Computed values

formula; case; theory; remark; result
a free-standing (001) film of 10 cation layers cut from rutile (P42/mnm) TiO2; 2×2 cell, with 2 × (3 O replaced by 2 N) on each face per 84 Å² cell; PBEsol on r2SCAN+rVV10 geometries; "not checked against measurements; these methods wrongly put other TiO2 phases below rutile"; energy relative to the bulk rutile (P42/mnm) phase and free NH3 and H2O at 0 K 780.3 meV per cation
upward diffusion of subsurface oxygen at the Co/Si-terminated (110) facet of CoSi2; 1.2 O atoms/nm², from its most stable site up to 2.15 Å deep to that on the surface; BEEF-vdW + harmonic transition-state theory on rescaled rev-vdW-DF2 geometries and vibrations; "not checked against measurements; a lower route may have been missed"; "decimal logarithm of the rate constant k in reciprocal seconds at 200 °C 5.5; decimal logarithm of the rate constant k in reciprocal seconds at 300 °C 6.8; decimal logarithm of the rate constant k in reciprocal seconds at 400 °C 7.7"